First-principles data

Within r²SCAN+rVV10, initially bare (110)-oriented rutile SnO$_2$ after a surface uptake of 7.0 × 10¹⁴ HBr/cm² (1.29 nm² cell) (remark: a rebuilt layer, which a real surface needn't reach; from a provisional projection; sensitive to the slab's thickness) is found to have an initial-state average ICOHP of the back bonds to Sn left unbroken, for surface O that gains 1 added H neighbours of -6.07 eV and a final-state average ICOHP of the unbroken back bonds to Sn of surface O atoms having 1 added H neighbours of -4.91 eV.